* (001) K2NaCo(CN)6 surface [P2_1/c], terminated by N over K and C, from the bulk band edges: HSE06 conduction band minimum below the vacuum level 1.37 eV
* (110) ordered In0.2Al0.8Sb surface [Imm2], terminated by half a layer of In over Sb, from the bulk band edges: HSE06 conduction band minimum below the vacuum level 3.36 eV
* (0001) InGeS3 surface [P-31m], terminated by 3 S over Ge, from the bulk band edges: r2SCAN+rVV10 conduction band minimum below the vacuum level 4.91 eV
* (01-12) MgSn(BO3)2 surface [R-3], terminated by half a layer of O over half a layer of B2O2, half a layer of O and MgSn, from the bulk band edges: r²SCAN conduction band minimum below the vacuum level 3.92 eV
* (01-12) LaAlH6 surface [R-3m], terminated by H over 2 H, from the bulk band edges: r²SCAN conduction band minimum below the vacuum level 2.82 eV
* (110) filled skutterudite CeRu4P12 surface, terminated by half a layer of P over P, from the bulk band edges: r²SCAN conduction band minimum below the vacuum level 4.94 eV
* (0001) AgF surface [P6_3/mmc], terminated by half a layer of F over Ag, from the bulk band edges: r²SCAN conduction band minimum below the vacuum level 7.05 eV
* (101) BaZnPF surface [P4/nmm], terminated by P over ZnF, from the bulk band edges: HSE06 conduction band minimum below the vacuum level 3.33 eV
* C4H6DyFO6 [C2/m], (11-1) surface, ending in half a plane of H4O2 over H, from the bulk band edges: r2SCAN+rVV10 (remark: 4f levels left out) conduction band minimum below the vacuum level 1.86 eV
* (010) BiInO3 surface [Pnma], terminated by half a layer of BiO over O, from the bulk band edges: HSE06 conduction band minimum below the vacuum level 1.82 eV
* (101) Cu2InAlSe4 surface [I-4], terminated by Se over In, Se and Al, from the bulk band edges: r²SCAN conduction band minimum below the vacuum level 4.56 eV
* InSiSe3 [C2/m], (20-1) surface, ending in Se over Se and In, from the bulk band edges: HSE06 conduction band minimum below the vacuum level 4.25 eV
* (011) La7GdO12 surface [I2_12_12_1], terminated by Gd over 3 O, from the bulk band edges: r²SCAN conduction band minimum below the vacuum level 0.71 eV
* (0001) benitoite-type BaTiSi3O9 surface, terminated by half a layer of BaTi over 3 O, from the bulk band edges: r²SCAN conduction band minimum below the vacuum level 0.28 eV
* (102) rutile-type PdF2 surface [P4_2/mnm], terminated by F over Pd, from the bulk band edges: HSE06 conduction band minimum below the vacuum level 4.76 eV
* (101) Rb7Au5O2 surface [Immm], terminated by half a layer of Rb over Au, from the bulk band edges: r²SCAN conduction band minimum below the vacuum level 1.57 eV
* (0001) Ni(OH)2 surface [P-3m1], terminated by H over O, from the bulk band edges: r2SCAN+U+rVV10 conduction band minimum below the vacuum level -0.15 eV
* (100) Ca2Sn3O8 surface [C2/m], terminated by Ca over 4 O, from the bulk band edges: r²SCAN conduction band minimum below the vacuum level 1.26 eV
* (310) Zn2SnO4 surface [Cmmm], terminated by half a layer of O over Zn, half a layer of O and Sn, from the bulk band edges: HSE06 conduction band minimum below the vacuum level 6.25 eV; vs experiment: Zn2SnO4 (Fd-3m): electron affinity 4.1 eV
* (001) Cs2NaCo(CN)6 surface [P2_1/c], terminated by N over half a layer of Cs and C, from the bulk band edges: r²SCAN conduction band minimum below the vacuum level 1.96 eV
* (110) spinel ZnAl2Se4 surface, terminated by half a layer of Se over half a layer of Al, half a layer of Se and ZnAlSe2, from the bulk band edges: r²SCAN conduction band minimum below the vacuum level 4.45 eV
* (100) double perovskite Ba2ZnMoO6 surface, terminated by O over 2 Ba, from the bulk band edges: HSE06 conduction band minimum below the vacuum level 1.20 eV
* CuAlSeS [Cc], (110) surface, ending in Cu over Se and Cu, from the bulk band edges: HSE06 conduction band minimum below the vacuum level 3.22 eV
* (201) Ca2HfS4 surface [Cmmm], terminated by S over Ca2HfS2, from the bulk band edges: r²SCAN conduction band minimum below the vacuum level 3.39 eV
* SrGeTeO6 [P312], (11-20) surface, ending in 2 O over O, from the bulk band edges: HSE06 conduction band minimum below the vacuum level 3.73 eV
* AgCuInGaTe4 [I-4], (101) surface, ending in Te over In, from the bulk band edges: HSE06 conduction band minimum below the vacuum level 4.18 eV
* AgCuIn2Te2Se2 [C2], (11-1) surface, ending in Se over In, from the bulk band edges: r2SCAN+rVV10 conduction band minimum below the vacuum level 5.02 eV
* (10-14) GaCr(BO3)2 surface [R-3], terminated by 2 O over GaCrB2O2, from the bulk band edges: r2SCAN+U conduction band minimum below the vacuum level 3.92 eV
* (100) YBO3 surface [Cmcm], terminated by O over B, from the bulk band edges: HSE06 conduction band minimum below the vacuum level 0.17 eV
* BiZn2SbO6 [R3], (11-20) surface, ending in 2 O over O and BiZn2Sb, from the bulk band edges: r²SCAN conduction band minimum below the vacuum level 3.99 eV
* (01-15) rhombohedral CrBr3 surface, terminated by Br over Br, from the bulk band edges: r2SCAN+U+rVV10 conduction band minimum below the vacuum level 5.00 eV
* (103) MgMn2Se3 surface [Immm], terminated by MgMn2Se3 over MgMn2Se3, from the bulk band edges: r²SCAN conduction band minimum below the vacuum level 3.06 eV